Calculated properties

Crystal; Case; Functional; Remark; Shortest N(adsorbate)-Zr(surface) bond length [Å]; d_min(H···F) for N-H···F hydrogen bonds donated by the adsorbate [Å]; Largest change in C-N bond length on adsorption [Å]; Largest change in N-H bond length on adsorption [Å]
aniline adsorbed on fluorinated monoclinic ZrO2(-111), with 18.0 F per nm²; coverage 0.75 per nm², intact; r²SCAN+rVV10; "the surface is metastable, as it has a lower form; a bond of the surface opens"; 2.46; 2.02; 0.057; 0.013